First-principles data

Sn2AuLi2 (I4_1/amd, No. 141), r2SCAN structure
functional: HSE06
product of bulk resistivity and electron mean free path for current along a, with constant mean free path: 17.1 ×10⁻¹⁶ Ω m²
c-axis ρ₀λ figure of merit in the constant-mean-free-path approximation: 25.4 ×10⁻¹⁶ Ω m²
resistivity scaling figure of merit ρλ (constant-λ approximation, from orientation-averaged σ): 19.2 ×10⁻¹⁶ Ω m²

tungsten diarsenide (C2/m, No. 12), r2SCAN structure, axes b < c < a
functional: LAK
resistivity scaling figure of merit ρλ (constant-λ approximation, from orientation-averaged σ): 25.2 ×10⁻¹⁶ Ω m²

OsLaGe3 (I4mm, No. 107), r2SCAN structure
functional: r2SCAN
product of bulk resistivity and electron mean free path for current along a, with constant mean free path: 25.7 ×10⁻¹⁶ Ω m²
c-axis ρ₀λ figure of merit in the constant-mean-free-path approximation: 13.4 ×10⁻¹⁶ Ω m²
resistivity scaling figure of merit ρλ (constant-λ approximation, from orientation-averaged σ): 19.7 ×10⁻¹⁶ Ω m²

Sr7Au3 (P63mc), r2SCAN structure
functional: r2SCAN
product of bulk resistivity and electron mean free path for current along a, with constant mean free path: 41.9 ×10⁻¹⁶ Ω m²
c-axis ρ₀λ figure of merit in the constant-mean-free-path approximation: 36.4 ×10⁻¹⁶ Ω m²
resistivity scaling figure of merit ρλ (constant-λ approximation, from orientation-averaged σ): 39.9 ×10⁻¹⁶ Ω m²

PdAsS (P2_13, No. 198), r2SCAN structure
functional: LAK
product of bulk resistivity and electron mean free path, ρ₀λ, for constant mean free path: 24.5 ×10⁻¹⁶ Ω m²

BiPd (P2_1/c, No. 14), r2SCAN structure, axes a < c < b
functional: HSE06
resistivity scaling figure of merit ρλ (constant-λ approximation, from orientation-averaged σ): 14.7 ×10⁻¹⁶ Ω m²

D022 HfAl3 (I4/mmm, No. 139), r2SCAN structure
functional: PBEsol
product of bulk resistivity and electron mean free path for current along a, with constant mean free path: 14.9 ×10⁻¹⁶ Ω m²
c-axis ρ₀λ figure of merit in the constant-mean-free-path approximation: 16.0 ×10⁻¹⁶ Ω m²
resistivity scaling figure of merit ρλ (constant-λ approximation, from orientation-averaged σ): 15.2 ×10⁻¹⁶ Ω m²

delta-Al3Ni2
functional: TASK
remark: not checked against measurements
product of bulk resistivity and electron mean free path for current along a, with constant mean free path: 12.6 ×10⁻¹⁶ Ω m²
c-axis ρ₀λ figure of merit in the constant-mean-free-path approximation: 22.1 ×10⁻¹⁶ Ω m²
direction-averaged ρ₀λ product (constant mean free path approximation): 14.7 ×10⁻¹⁶ Ω m²

Zr5Te4 (I4/m, No. 87), r2SCAN structure
functional: LAK
product of bulk resistivity and electron mean free path for current along a, with constant mean free path: 24.6 ×10⁻¹⁶ Ω m²
c-axis ρ₀λ figure of merit in the constant-mean-free-path approximation: 26.6 ×10⁻¹⁶ Ω m²
resistivity scaling figure of merit ρλ (constant-λ approximation, from orientation-averaged σ): 25.2 ×10⁻¹⁶ Ω m²

PdLaAs (P6_3/mmc, No. 194), r2SCAN structure
functional: PBEsol
product of bulk resistivity and electron mean free path for current along a, with constant mean free path: 84.7 ×10⁻¹⁶ Ω m²
c-axis ρ₀λ figure of merit in the constant-mean-free-path approximation: 256 ×10⁻¹⁶ Ω m²
resistivity scaling figure of merit ρλ (constant-λ approximation, from orientation-averaged σ): 109 ×10⁻¹⁶ Ω m²

niobium monosulfide (P-6m2, No. 187), r2SCAN structure
functional: HSE06
product of bulk resistivity and electron mean free path for current along a, with constant mean free path: 9.39 ×10⁻¹⁶ Ω m²
c-axis ρ₀λ figure of merit in the constant-mean-free-path approximation: 6.36 ×10⁻¹⁶ Ω m²
resistivity scaling figure of merit ρλ (constant-λ approximation, from orientation-averaged σ): 8.10 ×10⁻¹⁶ Ω m²

BaRh2P2 (I4/mmm), r2SCAN structure
functional: HSE06
product of bulk resistivity and electron mean free path for current along a, with constant mean free path: 13.6 ×10⁻¹⁶ Ω m²
c-axis ρ₀λ figure of merit in the constant-mean-free-path approximation: 17.7 ×10⁻¹⁶ Ω m²
resistivity scaling figure of merit ρλ (constant-λ approximation, from orientation-averaged σ): 14.8 ×10⁻¹⁶ Ω m²

Hg2Ca3 (P4/mbm, No. 127), r2SCAN structure
functional: LAK
product of bulk resistivity and electron mean free path for current along a, with constant mean free path: 17.4 ×10⁻¹⁶ Ω m²
c-axis ρ₀λ figure of merit in the constant-mean-free-path approximation: 15.0 ×10⁻¹⁶ Ω m²
resistivity scaling figure of merit ρλ (constant-λ approximation, from orientation-averaged σ): 16.5 ×10⁻¹⁶ Ω m²

TlLi (Pm-3m, No. 221), r2SCAN structure
functional: LAK
product of bulk resistivity and electron mean free path, ρ₀λ, for constant mean free path: 8.60 ×10⁻¹⁶ Ω m²

Cu2YGe2 (I4/mmm, No. 139), r2SCAN structure
functional: r2SCAN + spin-orbit coupling
product of bulk resistivity and electron mean free path for current along a, with constant mean free path: 18.5 ×10⁻¹⁶ Ω m²
c-axis ρ₀λ figure of merit in the constant-mean-free-path approximation: 16.9 ×10⁻¹⁶ Ω m²
resistivity scaling figure of merit ρλ (constant-λ approximation, from orientation-averaged σ): 17.9 ×10⁻¹⁶ Ω m²

Sn4Rh6B (P6_3/mmc, No. 194), r2SCAN structure
functional: r2SCAN + spin-orbit coupling
product of bulk resistivity and electron mean free path for current along a, with constant mean free path: 48.4 ×10⁻¹⁶ Ω m²
c-axis ρ₀λ figure of merit in the constant-mean-free-path approximation: 23.1 ×10⁻¹⁶ Ω m²
resistivity scaling figure of merit ρλ (constant-λ approximation, from orientation-averaged σ): 35.5 ×10⁻¹⁶ Ω m²

orthorhombic osmium diboride (Pmmn, No. 59), r2SCAN structure, axes a < c < b
functional: LAK
product of bulk resistivity and electron mean free path for current along a, with constant mean free path: 18.7 ×10⁻¹⁶ Ω m²
ρ₀λ product along b (constant mean free path approximation): 12.3 ×10⁻¹⁶ Ω m²
c-axis ρ₀λ figure of merit in the constant-mean-free-path approximation: 16.6 ×10⁻¹⁶ Ω m²
resistivity scaling figure of merit ρλ (constant-λ approximation, from orientation-averaged σ): 15.4 ×10⁻¹⁶ Ω m²

ZnIr5Mg2B2 (P4/mbm, No. 127), r2SCAN structure
functional: HSE06
product of bulk resistivity and electron mean free path for current along a, with constant mean free path: 20.6 ×10⁻¹⁶ Ω m²
c-axis ρ₀λ figure of merit in the constant-mean-free-path approximation: 7.16 ×10⁻¹⁶ Ω m²
resistivity scaling figure of merit ρλ (constant-λ approximation, from orientation-averaged σ): 12.7 ×10⁻¹⁶ Ω m²

α-titanium
functional: r2SCAN + spin-orbit coupling
remark: not checked against measurements; the lattice has imaginary phonons at 295 K in one or more functionals
product of bulk resistivity and electron mean free path for current along a, with constant mean free path: 12.9 ×10⁻¹⁶ Ω m²
c-axis ρ₀λ figure of merit in the constant-mean-free-path approximation: 10.4 ×10⁻¹⁶ Ω m²
direction-averaged ρ₀λ product (constant mean free path approximation): 11.9 ×10⁻¹⁶ Ω m²

ScNi2In (Fm-3m)
functional: r2SCAN
remark: not checked against measurements
product of bulk resistivity and electron mean free path, ρ₀λ, for constant mean free path: 9.19 ×10⁻¹⁶ Ω m²

B2 PdLu, r2SCAN structure
functional: PBEsol
product of bulk resistivity and electron mean free path, ρ₀λ, for constant mean free path: 8.42 ×10⁻¹⁶ Ω m²

RhLa (Cmcm, No. 63), r2SCAN structure, axes a < c < b
functional: r2SCAN + spin-orbit coupling
product of bulk resistivity and electron mean free path for current along a, with constant mean free path: 31.2 ×10⁻¹⁶ Ω m²
ρ₀λ product along b (constant mean free path approximation): 41.6 ×10⁻¹⁶ Ω m²
c-axis ρ₀λ figure of merit in the constant-mean-free-path approximation: 22.9 ×10⁻¹⁶ Ω m²
resistivity scaling figure of merit ρλ (constant-λ approximation, from orientation-averaged σ): 30.1 ×10⁻¹⁶ Ω m²

NbPtGe (Pnma), r2SCAN structure, axes b < a < c
functional: PBEsol
product of bulk resistivity and electron mean free path for current along a, with constant mean free path: 20.8 ×10⁻¹⁶ Ω m²
ρ₀λ product along b (constant mean free path approximation): 21.5 ×10⁻¹⁶ Ω m²
c-axis ρ₀λ figure of merit in the constant-mean-free-path approximation: 18.7 ×10⁻¹⁶ Ω m²
resistivity scaling figure of merit ρλ (constant-λ approximation, from orientation-averaged σ): 20.3 ×10⁻¹⁶ Ω m²

Ni2LaSi (R-3m, No. 166), r2SCAN structure
functional: HSE06
product of bulk resistivity and electron mean free path for current along a, with constant mean free path: 9.25 ×10⁻¹⁶ Ω m²
c-axis ρ₀λ figure of merit in the constant-mean-free-path approximation: 25.5 ×10⁻¹⁶ Ω m²
resistivity scaling figure of merit ρλ (constant-λ approximation, from orientation-averaged σ): 11.7 ×10⁻¹⁶ Ω m²